Formula, Symmetry, Case, Functional, Remark, Mean electron effective mass [electron masses], experiment
AgCuAl2S4, I-42m, "+1.5% biaxial strain in the (001) plane, other dimensions held", MS1, -, 0.25, -
C6H12Se2, P-1, -, r2SCAN+D3(BJ), -, 2.60, -
C18H14O2Se2, P-1, under biaxial strain of -1.5% in the (001) plane, AK13, doubtful, 2.38, -
Al4GaNP4, Imm2, -2% axial strain in the [001] direction, TASK, doubtful: the differences between the cells may be largely numerical noise or rounding, 0.30, -
CsTlPdSe2, Imm2, -, DFT-LDA, -, 0.62, -
BaGa2HfO6, P4/mmm, -, DFT (PBEsol), -, 0.55, -
C10H12As2O4, P-1, -, rVV10, -, 1.96, -
C2H6Zn, P2_1/c, -, GLLB-SC, -, 0.92, -
LiCd2AlTe4, I-42m, -, DFT-LDA, -, 0.13, -
CdS, P3m1, -, HISS+SOC, -, 0.19, CdS (phase not stated): electron mass = 0.2 m_e (isotropic)
ZnBr2, I-42d, -, r2SCAN meta-GGA, -, 0.37, -
K2O, R-3m, -, HSE06 hybrid DFT, -, 0.63, -
Yb2FeH6, Fm-3m, -, DFT (PBEsol), -, 0.97, -
PbSrPBr, R3m, +0.5% axial strain in the [1-100] direction, rev-vdW-DF2, -, 0.27, -
α-cristobalite GeO2, -, under biaxial strain of +2.4% in the (100) plane, HSE06 hybrid DFT, -, 0.46, -
Ga2S3, Cm, +0.8% axial strain in the [001] direction, DFT (PBEsol), -, 0.30, -
C6H2B2Cl2O4, P-1, -, rVV10, doubtful, 2.24, -
C3H9IPb, P2_1/m, -, DFT-LDA, doubtful, 0.71, -
Na2SnF6, P-31m, -, DFT (PBEsol), -, 0.67, -
ordered In0.4Al0.2Ga0.4P0.8As0.2, Cm, +2.4% axial strain in the [100] direction, DFT (PBEsol), -, 0.08, -
half-Heusler TiPtGe, -, under biaxial strain of +2.4% in the (110) plane, WC, doubtful, 0.52, -
Cs2PdIClBr2, Pm, -, r2SCAN meta-GGA, doubtful, 1.01, -
Zn4P6N12S, I-43m, "ε = -4.5% along [111], all other strain components zero", DFT (PBEsol), doubtful: the result may have an error that comes from the set-up or the analysis, 1.12, -
BeMg3S4, I-42m, -, DFT-LDA, -, 0.44, -